TASK predicts that oxygen vacancy (V_O) close to the interface between amorphous Y2O3 and amorphous SiO2 (4.3 Å into the amorphous SiO2 from interface 1, at a site bonded to 2 Si) (remark: one site in one model; not converged with the cell's size; the same calculation in HSE06 missed its lab check) has a disproportionation energy U_eff for 2 D^q → D^(q+1) + D^(q−1), q = +1 of -1.69 eV.

r2SCAN gives V_O defect in the interface region of SiO2 on Si(111) (2.2 Å into the amorphous SiO2 from interface 2, at a site bonded to 2 Si) (remark: one site in one model; the carrier is trapped on other atoms nearby; its rebonding leaves an atom further out short of a bond; the same calculation in HSE06 missed its lab check) a disproportionation energy U_eff for 2 D^q → D^(q+1) + D^(q−1), q = +1 of -0.89 eV.

TASK predicts that interstitial C near the interface of Al2O3 on 4H-SiC(0001) (0.5 Å into the amorphous Al2O3 from interface 2, the C face, (000-1), of 4H-SiC against Al2O3, bonded to 1 C + 3 Si at charge +2, bonded to 2 Al + 1 C + 1 Si at charge -4) (remark: one site in one model; includes a wider rearrangement of the stack; involves a charge that breaks a bond of the interface's own; the defect moves or rebonds away from this site; not converged with the cell's size; the same calculation in HSE06 missed its lab check) has a disproportionation energy U_eff for 2 D^q → D^(q+1) + D^(q−1), q = -3 of -0.06 eV.

HISS predicts that interstitial O near SiO2 on the (0001) and (000-1) faces of 4H-SiC (5.0 Å into the amorphous SiO2 from interface 2, the C face, (000-1), of 4H-SiC against SiO2, bonded to 2 Si at charge 0, bonded to 2 Si at charge -2) (remark: one site in one model; includes a wider rearrangement of the stack; the defect moves or rebonds away from this site; not converged with the cell's size; its depth differs with its charge; the same calculation in HSE06 missed its lab check) has a disproportionation energy U_eff for 2 D^q → D^(q+1) + D^(q−1), q = -1 of 0.11 eV.

HSE06 gives interstitial H near the HfO2–GaAs(001) interface (Ga-terminated GaAs) (5.4 Å into the GaAs from interface 2, the lower cation-terminated (001) face of GaAs against HfO2, bonded to 1 As + 1 Ga at charge +1, bonded to 1 Ga at charge -1) (remark: one site in one model; its depth differs with its charge; this method missed its lab check) a disproportionation energy U_eff for 2 D^q → D^(q+1) + D^(q−1), q = 0 of -0.73 eV.

r2SCAN gives an N vacancy near the interface of HfO2 on GaN(0001) (4.1 Å into the GaN from interface 1, the Ga face, (0001), of GaN against HfO2, at a site bonded to 4 Ga) (remark: one site in one model; the same calculation in HSE06 missed its lab check) a disproportionation energy U_eff for 2 D^q → D^(q+1) + D^(q−1), q = +2 of -0.08 eV, a disproportionation energy U_eff for 2 D^q → D^(q+1) + D^(q−1), q = +1 of 2.38 eV and a disproportionation energy U_eff for 2 D^q → D^(q+1) + D^(q−1), q = 0 of 0.08 eV.

HSE06 predicts that vacant Ga site near the interface of pseudomorphic Al0.5Ga0.5N on GaN(0001) (3.6 Å into the GaN from interface 1, the Ga face, (0001), of GaN against Al0.5Ga0.5N, at a site bonded to 4 N) (remark: one site in one model; a broken-symmetry spin state; this method missed its lab check) has a disproportionation energy U_eff for 2 D^q → D^(q+1) + D^(q−1), q = 0 of 0.69 eV.

HISS predicts that a regular Si atom (as a self-trapping site) near the interface of SiO2 on Si3N4 (2.4 Å into the amorphous Si3N4 from interface 1, at a site bonded to 4 N) (remark: one site in one model; the same calculation in HSE06 missed its lab check) has a disproportionation energy U_eff for 2 D^q → D^(q+1) + D^(q−1), q = -1 of 0.96 eV.

TASK predicts that interstitial H near the interface of Hf0.5Zr0.5O2/SiO2 on Si(001) (0.7 Å into the amorphous SiO2 from interface 1, the upper (001) face of Si against SiO2, bonded to 2 Si at charge +1, bonded to 1 Si at charge -1) (remark: one site in one model; its rebonding leaves an atom further out short of a bond; not converged with the cell's size; its depth differs with its charge; the same calculation in HSE06 missed its lab check) has a disproportionation energy U_eff for 2 D^q → D^(q+1) + D^(q−1), q = 0 of -0.72 eV.

TASK gives an N vacancy near the interface of SiO2 deposited on the polar faces of GaN (3.2 Å into the GaN from interface 2, the N face, (000-1), of GaN against SiO2, at a site bonded to 4 Ga) (remark: one site in one model; not converged with the cell's size; the same calculation in HSE06 missed its lab check) a disproportionation energy U_eff for 2 D^q → D^(q+1) + D^(q−1), q = +2 of 0.07 eV and a disproportionation energy U_eff for 2 D^q → D^(q+1) + D^(q−1), q = +1 of 2.05 eV.

TASK gives an Al vacancy near the interface of Si3N4 on the polar faces of Al0.25Ga0.75N (3.2 Å into the Al0.25Ga0.75N from interface 1, the metal face, (0001), of Al0.25Ga0.75N against Si3N4, at a site bonded to 4 N) (remark: one site in one model; the defect moves or rebonds away from this site; a broken-symmetry spin state; the same calculation in HSE06 missed its lab check) a disproportionation energy U_eff for 2 D^q → D^(q+1) + D^(q−1), q = 0 of 0.66 eV.

DD-PBE0 predicts that N on O's site in amorphous Ga-Zn oxide (Ga:Zn = 2:1) (mean over sites) (remark: a learned potential made the glass; not checked against measurements, and a related check on crystals missed; a single hole may be bound too weakly) has an effective electron correlation energy (U) of 0.19 eV.